Simulation summary

compound, space group, functional, result
Fe2Rh5Pd, I4/mmm, r²SCAN, ρλ along the worst axis 8.50 ×10⁻¹⁶ Ω m²; current spin polarization 8 %
Pd8PTe2, "C2/m, no. 12", r²SCAN, ρλ along the worst axis 28.4 ×10⁻¹⁶ Ω m²
Ca8PdAu2, C2/m, r²SCAN, ρλ along the worst axis 23.1 ×10⁻¹⁶ Ω m²
Ag6ZnIn3, "P2_1/m, no. 11", r²SCAN, ρλ along the worst axis 13.5 ×10⁻¹⁶ Ω m²
CuAl, "C2/m, no. 12", r²SCAN, ρλ along the worst axis 14.1 ×10⁻¹⁶ Ω m²
Pd5AuSn3, "P6_3/mcm, no. 193", r²SCAN, ρλ along the worst axis 19.7 ×10⁻¹⁶ Ω m²
Ba2Pt4CuIn3, "P-4m2, no. 115", r²SCAN, ρλ along the worst axis 33.0 ×10⁻¹⁶ Ω m²
Rh2Ir3, "I4/mmm, no. 139", r²SCAN, ρλ along the worst axis 4.86 ×10⁻¹⁶ Ω m²
LiRh2Zn3, "Cmmm, no. 65", r²SCAN, ρλ along the worst axis 17.2 ×10⁻¹⁶ Ω m²
CoNiZn2, "Cmmm, no. 65", r²SCAN, ρλ along the worst axis 16.6 ×10⁻¹⁶ Ω m²; current spin polarization 62 %
VCr2Pt9, "P4/mmm, no. 123", r²SCAN, ρλ along the worst axis 10.6 ×10⁻¹⁶ Ω m²; current spin polarization 9 %
Y8CTe3Se3, "R-3m, no. 166", r2SCAN+rVV10, ρλ along the worst axis 50.2 ×10⁻¹⁶ Ω m²
ThCrB4, "Pbam, no. 55", r²SCAN, ρλ along the worst axis 60.3 ×10⁻¹⁶ Ω m²
EuMgPb, "Pnma, no. 62", r²SCAN, ρλ along the worst axis 99.6 ×10⁻¹⁶ Ω m²; current spin polarization 70 %
Hf5Al3C, "P6_3/mcm, no. 193", r²SCAN, ρλ along the worst axis 30.5 ×10⁻¹⁶ Ω m²
MgAgSn2, "P4/mmm, no. 123", r²SCAN, ρλ along the worst axis 11.4 ×10⁻¹⁶ Ω m²
La2Ni2Ga, "C2/c, no. 15", r²SCAN, ρλ along the worst axis 22.9 ×10⁻¹⁶ Ω m²
Hf2CoAs2, "P6_3/mmc, no. 194", r²SCAN, ρλ along the worst axis 39.2 ×10⁻¹⁶ Ω m²; current spin polarization -5 %
Hf3CoNi2, "P4/mmm, no. 123", r²SCAN, ρλ along the worst axis 15.9 ×10⁻¹⁶ Ω m²; current spin polarization 31 %
CaY2Sn9, "P4/mmm, no. 123", r²SCAN, ρλ along the worst axis 12.1 ×10⁻¹⁶ Ω m²
Ta2Pd4Pt, "C2/m, no. 12", r²SCAN, ρλ along the worst axis 27.6 ×10⁻¹⁶ Ω m²
CaAg5Zn7, Imm2, r²SCAN, ρλ along the worst axis 15.6 ×10⁻¹⁶ Ω m²
TiRuIr6, "P4/mmm, no. 123", r²SCAN, ρλ along the worst axis 7.80 ×10⁻¹⁶ Ω m²
ScZrGe2, "P2/c, no. 13", r²SCAN, ρλ along the worst axis 44.9 ×10⁻¹⁶ Ω m²